crystal, symmetry, system, method, relative contribution of atomic layer 12 from the top (silicon) to the ballistic conductance [%], relative contribution of atomic layer 13 from the top (silicon) to the ballistic conductance [%], relative contribution of atomic layer 14 from the top (silicon) to the ballistic conductance [%]
TiSi₂, "Fddd, No. 70", "substrate-free layer, 0.87 nm thick, parallel to the (111) plane, cell setting a shortest and c longest, 14 layers thick, Si termination top and bottom with the cut 0.28 Å above the next Si layer, ordered adsorbed H at 4.4 nm⁻² on the top side only, 300 K, current flowing along [1-10], decomposed by projecting onto atomic spheres", r2SCAN meta-GGA, 3.9, 4.5, 3.6